Calculated properties

Calculations on bis(ethylcyclopentadienyl)ruthenium adsorbed on a full inhibitor layer of 1,3-diisopropylimidazol-2-ylidene (bound by IiPr + H* → C9H17N2*; 0.7 per nm²) on amorphous SiO<sub>2</sub> with 4.1 OH/nm² (1.45 nm² cell) with rev-vdW-DF2//r2SCAN+rVV10 (remark: not checked against measurements; one patch of a glass that a learned potential made; the slab has a lower form) yield a molecular ΔE<sub>ads</sub> (negative for binding) of -0.83 eV.